DFT results

* interstitial H near the interface of pseudomorphic Si0.5Ge0.5 on Si(001), 4.2 Å into the Si0.5Ge0.5 from interface 1, bonded to 2 Si at charge +1, bonded to 1 Si at charge -1: r²SCAN (remark: one site in one model; shallow levels aren't counted) energetically favoured charge state with EF at the top of the Si0.5Ge0.5 valence band 1 e, q (EF at Si0.5Ge0.5 CBM) -1 e